According to rev-vdW-DF2, AlI2 adsorbed on Al-terminated D023-ZrAl3(110) (remark: some starts fell apart, so it may be short-lived) has a smallest bond length between Al of the adsorbate and Zr of the surface of 2.71 angstrom, a shortest bond from adsorbate Al to surface Al of 2.94 angstrom, a smallest bond length between I of the adsorbate and Al of the surface of 2.93 angstrom and a longest aluminum-iodine bond length in the adsorbate of 2.67 angstrom.